1. 4H-SiC, Ta<sub>C</sub> defect, Wyckoff 2a site, 4-fold coordinated by Si, mean neighbour distance 1.89 Å: HSE06 d<sub>min</sub>(Ta–C), q = +3 2.09 Å, magnitude of the Ta displacement from its lattice site for defect charge +3 1.39 Å, d<sub>min</sub>(Ta–C), q = +2 2.28 Å, magnitude of the Ta displacement from its lattice site for defect charge +2 0.95 Å, d<sub>min</sub>(Ta–Si), q = +1 2.28 Å, magnitude of the Ta displacement from its lattice site for defect charge +1 0.96 Å